Calculated properties

According to r2SCAN, Zr₃Ta₂Ga₃C(310) surface (space group Cmcm) has a specific surface energy of 2.03 J m-2.
At the the study of adsorption in HSE06 (starting from r2SCAN's structures) level, RhTi₄Se₈(0001) surface (space group P3̄m1) shows an Ead of H using HSE06 of -0.17 eV.
According to r2SCAN+rVV10, BiAl2Te4 (space group P-4n2) has a net spin moment of 0.00 Bohr magnetons per atom.
According to HSE06, Ca2C3 (space group Pa-3) has a calculated min. direct gap of 2.99 eV.